Simulation summary

- hydroxylated ($\bar{1}$11) face of monoclinic-phase HfO$_{2}$ bearing 2.3 terminal and 2.3 bridging OH groups per square nanometer, Hf atom (in Cl2HHfO; bonded to O and 2 Cl, and to 3 O of the surface) of the adsorbed product of the step O-HfCl3* + H2O → O-HfCl2(OH)* + HCl (earlier: HfCl4 binds at O-H and loses Cl as HCl), at a coverage of 0.76/nm²: PBEsol ΔSCF on r²SCAN+rVV10 geometries (remark: not checked against measurements; the product may have lower forms; less sure for a transition metal in a compound) XPS chemical shift of Hf 4f7/2 vs. Hf bonded to 4 Cl in HfCl$_{4}$(g) -2.43 eV